Calculated properties

Task: estimate the DFT (r2SCAN) result for the (331) facet of fluorite PuO₂ (O-terminated, with Pu beneath).
Answer: surface energy γ 1.1 J/m^2

Q: What does r2SCAN with HSE06 band edges give for Mg replacing Cu (Mg_Cu) in HfCu₂Te₃ in C2/m (site 4i at 0.05 0 0.15, in the growth that favours it most)?
A: The formation energy for EF in the middle of the band gap is 1.10 eV.